ZnMg3S4 in Pm-3m, Al_Zn, 1/4 substitution / r²SCAN / theoretical maximum gap around the Fermi energy: 0.509 eV / theoretical HOMO-LUMO energy gap ΔEHL: 0.000 eV
zinc-blende aluminum arsenide / GGA-PBEsol (remark: doubtful) / a: 5.681 Å / average nearest-neighbor distance ⟨dNN⟩: 2.460 Å [experiment: a = 5.662 Å (sphalerite, 298 K)]
Ga5InP2As4 in P3m1, Ge_Ga (site 5 of 5), 1/15 substitution / GGA-PBE (remark: doubtful) / net spin magnetic moment per cell: 0.284 μ_B / largest local magnetic moment (spin contribution): 0.038 μ_B
PdPtGeSi in P2_1/m / RPBE / N(E) within ~0.2 eV of EF: 0.262 states/eV per atom
MoSi2-type AlAu2 / PET-OMAD-S (machine-learned potential) / volume per atom: 16.1 Å³/atom
NbTaSc2O8 in C2 / GGA-PBE / electron effective mass: 2.21 m_0
In3Ni2 in P-3m1, (0001) facet, film thickness 5.4 Å / GGA-PBEsol (remark: doubtful: it includes the strain energy of another functional's geometry) / γ_surf: 1.28 J/m2
2H-WSSe in P6_3mc, 2D sheet, layer count 3 / PBE+D3(BJ) / harmonic mean of the directional hole effective masses: 1.005 m_0
Zn4MgSSe4 in R3m / vdW-DF-C09 / electron effective mass: 0.13 m_0
CrI2Cl, 2D sheet / WC / conduction band minimum below the vacuum level: 4.72 eV
rhombohedral germanium telluride, (11-20) facet, film thickness 8.3 Å / r²SCAN (remark: doubtful: it includes the strain energy of another functional's geometry) / γ_surf: 0.20 J/m2
ZnHg3MgTe5 in Imm2, (1 0 0) facet, film thickness 9.1 Å / HSE / VBM depth below vacuum: 5.55 eV